Q: What does r2SCAN with a full core hole give for a hydroxyl's O at interstitial H (charge +1) in amorphous InGaZnO4 (cooled at 270 K/ps) (remark: such values missed their lab check; a learned potential made the glass; some sites include a lasting rearrangement of the glass)?
A: The site-averaged oxygen K-edge X-ray absorption centroid shift (36 sites, each referenced to the same atom without the defect) is 0.90 eV, the shift in the centre of gravity of the O K-edge absorption with respect to the same atom in the absence of the defect, minimum across 36 sites is 0.32 eV, the shift of the intensity-weighted mean energy of the oxygen K-edge absorption from the same atom's defect-free value, maximum over 36 sites is 1.53 eV, the standard deviation (1σ) of the O K-edge absorption centroid shift over 36 sites is 0.28 eV, the ⟨ΔE_centroid⟩ (O K-edge XAS, same atom with defect minus without, mean over the 7 sites bonded to 2 In and 1 Zn) is 0.87 eV and the ⟨ΔE_centroid⟩ (O K-edge XAS, same atom with defect minus without, mean over the 4 sites bonded to 1 In and 1 Ga) is 1.09 eV.